Calculated properties

[r2SCAN] Ga4AuY (#63): permittivity at 633 nm (ε1) = -7.8, permittivity at 633 nm (ε2) = 29
[r2SCAN+rVV10 shifted to the HSE06 gap] CsRb4I5 (R-3m): refractive index at long wavelengths = 1.70, electronic permittivity = 2.89, refractive index at 589 nm = 1.74, birefringence at long wavelengths = 0.001, birefringence at 589 nm = 0.001, Abbe number = 27
[r2SCAN+rVV10] C9H6N3O7Tb (#2): electrons per atom (filled shells, N 2p) = 3.3, band centre from the valence band top (filled shells, N 2p) = -4.70 eV, electrons per atom (filled shells, H 1s) = 0.5, band centre from the valence band top (filled shells, H 1s) = -6.75 eV
[HSE06] Li2PbCdBr6 (R3): computed least direct gap = 4.12 eV, computed band gap with spin-orbit coupling = 3.58 eV, computed least direct gap with spin-orbit coupling = 3.67 eV